Simulation summary

[hybrid DFT (HSE06)] w-AlN, C–Sc complex (C_N–Sc_Al), charge 0, spin 1/2, about C3v symmetry, nucleus: Al with 3 N at 1.88 to 1.90 Å and 1 C at 1.95 Å, 1.95 Å from the atom with the most spin, mean of 3 alike (remark: the isotropic part lacks core polarization): isotropic hyperfine parameter a for ²⁷Al = -26.2 MHz, b(²⁷Al) = (A_∥ − A_iso)/2 = 1.75 MHz